Computed values

crystal & space group & case & functional & max. power factor/τ (T = 300 K) [×10¹⁰ W/(m K² s)] & max. power factor/τ (T = 600 K) [×10¹⁰ W/(m K² s)] & max. power factor/τ (T = 900 K) [×10¹⁰ W/(m K² s)] \\
\hline
Cu2 Se1 Sn1 Te3 Zn1 & Cm, #8 & conduction electrons & HSE06 + spin-orbit coupling & 2.9 & 10 & 20 \\